- HfZrO4 [Cmmm], Re on Zr's site: HSE shortest Re–O bond length, q = +3 1.86 Å, off-center displacement of Re (charge state +3) 0.00 Å, shortest Re–O bond length, q = +2 1.87 Å, off-center displacement of Re (charge state +2) 0.00 Å, shortest Re–O bond length, q = +1 1.94 Å, off-center displacement of Re (charge state +1) 0.00 Å
- rhombohedral Pb2ZrTiO6 [No. 160], Re-on-Pb substitution, lattice site of multiplicity 3 and Wyckoff letter a, bonded to 9 O, bond lengths averaging 2.77 Å: HSE (remark: this charge state isn't settled) shortest Re–O bond length, q = -1 2.02 Å, off-center displacement of Re (charge state -1) 1.52 Å, shortest Re–O bond length, q = -3 2.11 Å, off-center displacement of Re (charge state -3) 1.56 Å
- LiNbO3-type LiTaO3, Re-on-Ta substitution: HSE shortest Re–O bond length, q = -1 1.99 Å, off-center displacement of Re (charge state -1) 0.09 Å, shortest Re–O bond length, q = -2 2.01 Å, off-center displacement of Re (charge state -2) 0.11 Å